1. MgIr$_{8}$Al$_{7}$ (P4/mmm): the Boltzmann equation for a metal (r2SCAN, scaled by Ziman's formula, with PBEsol's spin-orbit correction) phonon-limited resistivity at 77 K from the Ziman formula (r2SCAN, including any spin-orbit correction) 0.27 μΩ cm
2. YSnSi (Cmcm), spin-orbit: if heavy: the Boltzmann equation for a metal (r2SCAN, scaled by Ziman's formula, with PBEsol's spin-orbit correction) phonon-limited resistivity at 77 K from the Ziman formula (r2SCAN, including any spin-orbit correction) 3.13 μΩ cm
3. rock-salt TaC (Fm$\bar{3}$m), spin-orbit: if heavy: the Boltzmann equation for a metal (r2SCAN, scaled by Ziman's formula, with PBEsol's spin-orbit correction) phonon-limited resistivity at 77 K from the Ziman formula (r2SCAN, including any spin-orbit correction) 3.33 μΩ cm
4. Co$_{3}$SnGe$_{2}$ (P6/mmm), spin-orbit: if heavy: the Boltzmann equation for a metal (r2SCAN, scaled by Ziman's formula, with PBEsol's spin-orbit correction) phonon-limited resistivity at 77 K from the Ziman formula (r2SCAN, including any spin-orbit correction) 1.42 μΩ cm
5. In$_{2}$AsTe (R$\bar{3}$m), spin-orbit: if heavy: the Boltzmann equation for a metal (r2SCAN, scaled by Ziman's formula, with PBEsol's spin-orbit correction) phonon-limited resistivity at 77 K from the Ziman formula (r2SCAN, including any spin-orbit correction) 2.34 μΩ cm
6. CaPt$_{2}$AuO$_{6}$ (Cmmm): the Boltzmann equation for a metal (r2SCAN, scaled by Ziman's formula, with PBEsol's spin-orbit correction) phonon-limited resistivity at 77 K from the Ziman formula (r2SCAN, including any spin-orbit correction) 19.02 μΩ cm
7. Hf4InGaC2 (P-6m2), spin-orbit: if heavy: the Boltzmann equation for a metal (r2SCAN, scaled by Ziman's formula, with PBEsol's spin-orbit correction) phonon-limited resistivity at 77 K from the Ziman formula (r2SCAN, including any spin-orbit correction) 2.72 μΩ cm
8. HfNbAs (Pnma), spin-orbit: if heavy: the Boltzmann equation for a metal (r2SCAN, scaled by Ziman's formula, with PBEsol's spin-orbit correction) phonon-limited resistivity at 77 K from the Ziman formula (r2SCAN, including any spin-orbit correction) 7.93 μΩ cm
9. NaCl-type ThP, spin-orbit: if heavy: the Boltzmann equation for a metal (r2SCAN, scaled by Ziman's formula, with PBEsol's spin-orbit correction) phonon-limited resistivity at 77 K from the Ziman formula (r2SCAN, including any spin-orbit correction) 2.44 μΩ cm
10. V$_{2}$ReTc (Fm$\bar{3}$m), spin-orbit: if heavy: the Boltzmann equation for a metal (r2SCAN, scaled by Ziman's formula, with PBEsol's spin-orbit correction) phonon-limited resistivity at 77 K from the Ziman formula (r2SCAN, including any spin-orbit correction) 0.99 μΩ cm
11. Y4Bi3Te3 (P4mm), spin-orbit: if heavy: the Boltzmann equation for a metal (r2SCAN, scaled by Ziman's formula, with PBEsol's spin-orbit correction) phonon-limited resistivity at 77 K from the Ziman formula (r2SCAN, including any spin-orbit correction) 5.31 μΩ cm
12. TiTaC$_{2}$ (R$\bar{3}$m), spin-orbit: if heavy: the Boltzmann equation for a metal (r2SCAN, scaled by Ziman's formula, with PBEsol's spin-orbit correction) phonon-limited resistivity at 77 K from the Ziman formula (r2SCAN, including any spin-orbit correction) 1.43 μΩ cm